DFT results

ordered Cs0.5Li0.5Te0.5Se0.5 (space group P3m1, #156)
functional: sX-LDA
calculated band gap: 0.35 eV

C16Co3CrNO14 (space group P21/m, #11), under 4 GPa
functional: DD-RSH-CAM
calculated band gap: 4.67 eV

magnesium tetraboride (space group Pnma, #62), ε_biax = +2.4% in the (100) plane, all other strains zero
functional: GGA-PBEsol
calculated band gap: 0.31 eV

Ru3V5 (space group P4/mmm, #123), biaxial ε∥ = +1.5%, (001) plane
functional: r²SCAN
calculated band gap: 0.00 eV

ordered Zn0.375Hg0.625Se0.5Te0.5 (space group Cm, #8), ordered, space group Cm, 58% unlike pairs
functional: HSE06
calculated band gap: 0.18 eV

Pd3Se4 (space group Fd-3m, #227)
functional: HSE12s
calculated band gap: 0.00 eV

PtU (space group Cmcm, #63), biaxial ε∥ = +3.6%, (001) plane
functional: PBEsol+SOC
remark: doubtful
calculated band gap: 0.00 eV
experimental value: unstrained PtU (phase not stated): band gap 0 eV (a metal, no gap)

FeAlAg2Cl6I2 (space group P1, #1), ferromagnetic (010) planes stacked antiferromagnetically
functional: B1WC
calculated band gap: 2.33 eV

C5H8Te3 (space group C2/c, #15)
functional: PBEsol+D3(BJ)
calculated band gap: 0.97 eV

CuSrSe2 (space group Cmcm, #63), biaxial ε∥ = +1.2%, (001) plane
functional: GGA-PBEsol
calculated band gap: 0.00 eV

MgHg2STe2 (space group I-4m2, #119), biaxial ε∥ = -1%, (110) plane
functional: GGA-PBEsol
calculated band gap: 0.17 eV

Sr2SiO4 (space group I4/mmm)
functional: B3LYP
calculated band gap: 6.31 eV